First-principles data

| formula | space group | case | functional | remark | minimum H ion energy to give the threshold recoil (for any lasting damage) [eV] | minimum He ion energy to give the threshold recoil (for any lasting damage) [eV] | minimum B ion energy to give the threshold recoil (for any lasting damage) [eV] | minimum F ion energy to give the threshold recoil (for any lasting damage) [eV] | minimum Ar ion energy to give the threshold recoil (for any lasting damage) [eV] | minimum As ion energy to give the threshold recoil (for any lasting damage) [eV] |
|---|---|---|---|---|---|---|---|---|---|---|
| Si3N4 | - | recoiling Si atom, β-Si3N4 structure, bonded to 4 N, 182-atom cell at 0 K, kicked about 3° off the line of one of its bonds, towards that neighbour, 3° from pointing at a bonded neighbour, 90° from the c axis, on a line that passes 0.1 Å from the N atom 1.7 Å ahead | r²SCAN molecular dynamics | not checked against measurements; from the kinematics of one head-on collision with a free atom | 161 | 49.5 | 26.9 | 22.4 | 22.3 | 27.2 |
| GaAs | F-43m | recoiling As atom, bonded to 4 Ga, 144-atom cell at 0 K, kicked along [1 0.08 0.09], 55° from pointing at a bonded neighbour, on a line that passes 1.5 Å from the Ga atom 4.5 Å ahead | r²SCAN molecular dynamics | not checked against measurements; from the kinematics of one head-on collision with a free atom | 261 | 71.1 | 31.1 | 21.2 | 15.1 | 13.7 |
| Si | Fd-3m | Si PKA, bonded to 4 Si, 144-atom cell at 0 K, kicked along [0.03 -1 0.37], 43° from pointing at a bonded neighbour, on a line that passes 1.2 Å from the Si atom 4.3 Å ahead | r²SCAN molecular dynamics | not checked against measurements; may be too low, as the damage wasn't relaxed; from the kinematics of one head-on collision with a free atom | 112 | 34.3 | 18.7 | 15.6 | 15.5 | 18.9 |
| HfO2 | - | O PKA, monoclinic baddeleyite structure, axes a < b < c, β = 99°, bonded to 3 Hf, 192-atom cell at 0 K, kicked about 3° off the line of one of its bonds, towards that neighbour, 3° from pointing at a bonded neighbour, 68° from the c axis, on a line that passes 0.1 Å from the Hf atom 2.0 Å ahead | r²SCAN molecular dynamics | this method missed its lab check in oxides; the pseudopotentials are a few % off in the closest collision; from the kinematics of one head-on collision with a free atom | 153 | 53.4 | 35.5 | 34.5 | 41.9 | 59.0 |
| SiC | F-43m | C PKA, bonded to 4 Si, 184-atom cell at 0 K, kicked about 3° off [-1-1-1], 3° from pointing at a bonded neighbour, on a line that passes 0.1 Å from the Si atom 1.9 Å ahead | r²SCAN molecular dynamics | not checked against measurements; from the kinematics of one head-on collision with a free atom | 157 | 59.7 | 44.9 | 47.2 | 63.0 | 94.1 |
| SiO2 | - | recoiling Si atom, α-quartz structure, bonded to 4 O, 180-atom cell at 0 K, kicked along [0.5 0.5 -1 -0.51], 36° from pointing at a bonded neighbour, on a line that passes 0.7 Å from the O atom 3.4 Å ahead | r²SCAN molecular dynamics | this method missed its lab check in oxides; from the kinematics of one head-on collision with a free atom | 280 | 85.6 | 46.6 | 38.8 | 38.6 | 47.1 |